Simulation summary

Task: estimate the r²SCAN+rVV10 result for K₄BaU₃O₁₂ (space group R-3, rhombohedral).
Answer: ρ_calc 5.96 g cm⁻³, energy above the convex hull of competing phases 31 meV atom⁻¹ and cohesive energy per atom 5.93 eV per atom

Q: What does r2SCAN give for Mn2Rh4AlSb (space group P4/mmm)?
A: The ρ_calc is 9.60 g cm⁻³, the energy above the convex hull of competing phases is 3 meV atom⁻¹, the cohesive energy per atom is 4.99 eV per atom and the electronic density of states at the Fermi level N(EF) is 0.27 per eV per atom.

Q: What does r2SCAN give for AlPO₄ (space group C2, monoclinic)?
A: The ρ_calc is 1.43 g cm⁻³, the energy above the convex hull of competing phases is 26 meV atom⁻¹ and the cohesive energy per atom is 5.89 eV per atom.
In experiments on AlPO4 (berlinite (trigonal), P3121), the density is 2.62 g/cm³ (from lattice parameters).

Task: estimate the PBE result for Bi₂O₃ (space group Fd-3m, cubic).
Answer: ρ_calc 8.13 g cm⁻³, energy above the convex hull of competing phases 54 meV atom⁻¹ and cohesive energy per atom 4.02 eV per atom
In experiments on Bi2O3 (monoclinic, P21/c), the cohesive energy is 3.573 eV per atom (0 K). In experiments on Bi2O3 (α, P21/c), the density is 9.2 g/cm³ (directly measured density).